Calculated properties

Formula & Space group & Method & Result \\
\hline
orthorhombic WMoTe$_{4}$ & Cmm2 & r2SCAN+rVV10 shifted to the HSE06 gap & theoretical onset energy in excess of the band gap E$_{g}$ 0.08 eV; direct absorption edge (α = 10 μm⁻¹) 1.52 eV; absorption coefficient at 589 nm from direct transitions 24 per μm; ideal solar cell efficiency for a 0.5 μm thick absorber with direct absorption only 30.5 % \\
NaAlPo2 & I4/mcm & r2SCAN+rVV10 & nearest-neighbour bond length d(Al–Po) 2.74 angstrom; NN Na–Na separation 3.50 angstrom \\
orthorhombic Ag$_{2}$Ga$_{3}$ & Fdd2 & DFT-r2SCAN & principal EFG component V$_{zz}$ at the Ag site 3.12 ×10²¹ V/m²; (V$_{xx}$ − V$_{yy}$)/V$_{zz}$ at the Ag site 0.79 \\
orthorhombic LaYSi$_{3}$ & Cmcm & DFT-r2SCAN & V/N 21.6 Å³/atom \\
tetragonal Sr$_{3}$Mg$_{4}$ & I4/mmm & DFT-r2SCAN & Sr 4d PDOS at E$_{F}$ (states/eV/Sr atom) 0.92 \\
tetragonal Ti$_{4}$Rh$_{5}$Cu & P4/mmm & DFT-r2SCAN & reflectivity (450 nm) 52 %; reflectivity (550 nm) 50 %; reflectivity (633 nm) 51 %; reflectivity (650 nm) 50 % \\
monoclinic CuScW$_{2}$O$_{8}$ & C2/c & DFT-r2SCAN & average QTAIM atomic volume of Cu 10.3 Å^3; average QTAIM atomic volume of Sc 8.5 Å^3; average QTAIM atomic volume of W 9.0 Å^3; average QTAIM atomic volume of O 12.5 Å^3 \\
triclinic MgV$_{6}$O$_{5}$F$_{19}$ & P1 & r2SCAN+U+rVV10 & in-plane conduction-band effective mass 50 m_0; electron DOS effective mass 25 m_0; effective DOS N$_{c}$ (T = 300 K) 3.1e+21 per cm³; spacing of the two lowest conduction bands in the spin channel of the CBM 0.01 eV; hole density-of-states effective mass 16 m_0; N$_{v}$ at 300 K 1.6e+21 per cm³ \\